1. the gas-phase reaction Ru(C2H5)Cp(CO) + SiF(OH)(OSiH3)2 → RuH(OSiF(OSiH3)2)(C2H5)Cp(CO), second reactant: a molecular model of a silanol beside a fluoride; surface modeled: silica: ωB97X-D3(BJ) ΔS‡ (298 K, 1 bar, singlet path, vs. separated reactants) -215.1 J/(mol K), ZPE contribution to ΔH‡ relative to the separated reactants on the singlet surface -1.3 kJ mol⁻¹
2. the gas-phase protolysis WCl6 + (CH3)2NNH2 → W(CH3N(CH3)NH)Cl5 + HCl: ωB97X-D3(BJ) ΔS‡ (298 K, 1 bar, singlet path, vs. separated reactants) -197.1 J/(mol K), ZPE contribution to ΔH‡ relative to the separated reactants on the singlet surface 8.4 kJ mol⁻¹
3. gas-phase silylation reaction SiH2I2 + SiH4 → SiH3SiHI2 + H2: ωB97X-D3(BJ) ΔS‡ (298 K, 1 bar, singlet path, vs. separated reactants) -134.6 J/(mol K), ZPE contribution to ΔH‡ relative to the separated reactants on the singlet surface 1.0 kJ mol⁻¹
4. the gas-phase oxidative addition RhCp(CO) + CH3OH → RhH(CH3O)Cp(CO): ωB97X-D3(BJ) ΔS‡ (298 K, 1 bar, singlet path, vs. separated reactants) -175.9 J/(mol K), ZPE contribution to ΔH‡ relative to the separated reactants on the singlet surface -2.8 kJ mol⁻¹
5. gas-phase ligand-exchange reaction Al(CH3)2Cl + SiH2Cl2 → Al(CH3)Cl2 + SiH2ClCH3: ωB97X-D3(BJ) ΔS‡ (298 K, 1 bar, singlet path, vs. separated reactants) -191.2 J/(mol K), ZPE contribution to ΔH‡ relative to the separated reactants on the singlet surface 7.2 kJ mol⁻¹
6. gas-phase reaction HfI4 + cyclo[CH2SiH2CH2SiH2] → Hf(CH2SiH2CH2SiH2I)I3, second reactant: a molecular model of a carbosilane ring of two Si; surface modeled: a low-k organosilicate: ωB97X-D3(BJ) (remark: another of the model's groups binds in the highest saddle, which may lie too low) ΔS‡ (298 K, 1 bar, singlet path, vs. separated reactants) -181.0 J/(mol K), ZPE contribution to ΔH‡ relative to the separated reactants on the singlet surface 5.9 kJ mol⁻¹
7. formation of WH(SiH3O)Cl4 from WOCl4 and SiH4 via gas-phase addition: ωB97X-D3(BJ) ΔS‡ (298 K, 1 bar, singlet path, vs. separated reactants) -140.8 J/(mol K), ZPE contribution to ΔH‡ relative to the separated reactants on the singlet surface 8.3 kJ mol⁻¹
8. the gas-phase reaction Zr(N(CH3)2)4 + SiH(NH2)3 → ZrH(N(CH3)2)3 + Si(NH2)3(N(CH3)2), second reactant: a molecular model of a hydride on nitride; surface modeled: silicon nitride: ωB97X-D3(BJ) (remark: another of the model's groups binds in the highest saddle, which may lie too low) ΔS‡ (298 K, 1 bar, singlet path, vs. separated reactants) -241.3 J/(mol K), ZPE contribution to ΔH‡ relative to the separated reactants on the singlet surface 16.6 kJ mol⁻¹
9. the gas-phase protolysis TaF5 + HCOOH → Ta(HCOO)F4 + HF: ωB97X-D3(BJ) ΔS‡ (298 K, 1 bar, singlet path, vs. separated reactants) -178.0 J/(mol K), ZPE contribution to ΔH‡ relative to the separated reactants on the singlet surface 2.1 kJ mol⁻¹
10. vapor-phase oxidative addition (OA) step MoI4 + HCl → MoHClI4: ωB97X-D3(BJ) ΔS‡ (298 K, 1 bar, singlet path, vs. separated reactants) -142.2 J/(mol K), ZPE contribution to ΔH‡ relative to the separated reactants on the singlet surface 0.9 kJ mol⁻¹
11. gas-phase oxidative addition RhCp + NH3 → RhH(NH2)Cp: ωB97X-D3(BJ) ΔS‡ (298 K, 1 bar, singlet path, vs. separated reactants) -141.7 J/(mol K), ZPE contribution to ΔH‡ relative to the separated reactants on the singlet surface -2.4 kJ mol⁻¹
12. reaction of GeCl4 with HCOOH to form GeCl3OCHO and HCl in the gas phase: ωB97X-D3(BJ) ΔS‡ (298 K, 1 bar, singlet path, vs. separated reactants) -161.7 J/(mol K), ZPE contribution to ΔH‡ relative to the separated reactants on the singlet surface -8.8 kJ mol⁻¹